First-principles data

With optB88-vdW//rev-vdW-DF2, we obtain for the PF₂O adsorbate on Ir(111) (remark: the same calculation in rev-vdW-DF2 missed its lab check) a formation energy ΔEf with respect to gaseous H₂O, PH₃, HF and H₂ of -3.15 eV.

With optB88-vdW//rev-vdW-DF2, we obtain for the CH₃OH adsorbate on Ru(101̄1) (remark: the same calculation in rev-vdW-DF2 missed its lab check on binding energies) a harmonic free energy of adsorption at 10 Pa and 200 °C of 0.32 eV, a harmonic free energy of adsorption at 10 Pa and 300 °C of 0.55 eV and a harmonic free energy of adsorption at 10 Pa and 400 °C of 0.78 eV.

With PBEsol, we obtain for the H_O substitutional defect in the TiN(111)/m-HfO₂(001)/TiN(111) heterostructure (N = 6.3×10¹³ cm⁻², 2.0 Å from the electrode's outermost plane at interface 1, site with 2 Hf and 1 Ti bonds) (remark: one site in one model; the oxide holds a little charge at the Fermi level; only its sign was checked against measurements) a ΔSBH for electrons (positive = increase in effective work function) of -0.05 eV.

Calculations on an O atom (bonded to 2 In and 1 Ga; 3.04 Å from the defect) at interstitial H (charge +1; as a hydroxyl; nearest metals In at 2.5 Å, In at 2.6 Å, In at 2.8 Å, In at 2.9 Å and In at 2.9 Å) in amorphous In-Ga-Zn oxide (In:Ga:Zn = 10:1:1) with HSE06 on r2SCAN geometries (remark: such values missed their lab check; a learned potential made the glass; the structure isn't a minimum in HSE06; includes a lasting rearrangement of the glass) yield a C_Q(¹⁷O) of 3.88 MHz.

With LAK with a full core hole on r2SCAN geometries, we obtain for an O atom (neighbours Ga at 1.88 Å (which has 4 O), In at 2.06 Å (5 O), In at 2.19 Å (6 O)) in amorphous In-Ga-Zn oxide (In:Ga:Zn = 1:1:2) (defect-free, quenched sample 2, 1 eV broadening, energy scale calibrated to ZnO's measured peak) (remark: such values missed their lab check; a learned potential made the glass) an O K-edge absorption onset at a cross section of 0.25 Mb of 531.95 eV, an absorption-weighted mean photon energy ⟨E⟩ at the O K edge from 528 to 548 eV of 538.06 eV, an O K-edge NEXAFS peak position (1st of 2) of 534.0 eV and an O K-edge absorption peak energy (2nd of 2 peaks) of 537.0 eV.

With PBE0-D3(BJ)/SMD//B3LYP-D4, we obtain for Si-Si bond cleavage in SiH₂F-SiH₃ (a cluster model of silicon) by F⁻ in aqueous solution (associative pathway, 3 additional explicit waters, etchant concentration 1 mol/L) (remark: this method missed its lab check) a relative free energy of the product complex (PC) at 25 °C, with the sum of the isolated reactants set to zero of -82.7 kJ mol⁻¹.

With scalar-relativistic Hartree-Fock, we obtain for an isolated pair of neutral Mg and Ir atoms (lowest electronic state found, classical scattering by the repulsive part of the potential, by centre-of-mass energy) (remark: not checked against measurements) a momentum-transfer cross section at 100 eV of 3.81 Å², a momentum-transfer cross section at 300 eV of 2.32 Å², a momentum-transfer cross section at 1000 eV of 1.19 Å² and a momentum-transfer cross section at 3000 eV of 0.600 Å².

With r2SCAN-D4//ωB97X-D3(BJ), we obtain for the gas-phase dissociative electron attachment e⁻ + GeFCl2 → GeFCl + Cl⁻ (remark: not checked against measurements) a thermochemical reaction threshold ΔE(0 K) of -1.56 eV.